DFT results

Calculations on a surface Si atom (bonded to 3 Ge, and to Ru of the adsorbate; 0.4 Å below the adsorbate-free surface's top heavy atom) beside intact adsorbed RuCp2 on (100)-oriented Si₀.₅Ge₀.₅ with a bare surface (tilted dimers, p(2×2) superstructure) (θ = 0.82 nm⁻²) with r²SCAN+rVV10 (remark: one random arrangement of the alloy; partly dissociated, with a bond stretched by over 18%) yield a shortest bond length Si-Ge of 2.38 Å, a longest bond length Si-Ge of 2.50 Å and a bond length Si-Ru (to the adsorbate) of 2.50 Å.